First-principles data

## C in Fd-3m, Te on C's site, charge +2
r2SCAN results
Te-C bond length (4 nearest C atoms): 1.87 angstrom
harmonic tellurium–carbon stretch constant for the 4 closest carbon atoms: 33.2 eV/Å²